Computed values

Task: estimate the LDA result for In2Sb2SeTe5 [Cm, monoclinic].
Answer: density of states within about 0.2 eV of the Fermi energy 0.256 states/eV per atom